First-principles data

1. Th2Ni2Bi(211) surface (P4/mbm, no. 127), no spin: r2SCAN meta-GGA surface formation energy 1.06 J m-2
2. Mg5Te4Se(11-20) surface (R3m, no. 160): r2SCAN+rVV10 surface formation energy 0.61 J m-2
3. Ag3Sn2Si3P6(111) surface (I-43m, no. 217): r2SCAN+rVV10 (remark: may be polar) surface formation energy 1.13 J m-2
4. NaMoN2 (P63/mmc), (10-13) surface: r2SCAN meta-GGA surface formation energy 0.97 J m-2